Calculated properties

| Crystal | Symmetry | System | Method | Result |
|---|---|---|---|---|
| BiSbSeTe2 | - | point defect P_Se in a sheet, 1/4 substitution | GGA-PBE | lattice parameter a 4.240 Å; unit-cell edge length b 7.430 Å; thickness between the outermost atoms 7.206 Å; average nearest-neighbor distance at the 6-coordinate dopant site 2.977 Å; ΔA_atom/A_atom -0.989 % |
| monoclinic Mg2CdZn2CuO6 | Cm, no. 8 | - | GGA-PBE | net magnetization 0.1 μ_B/atom |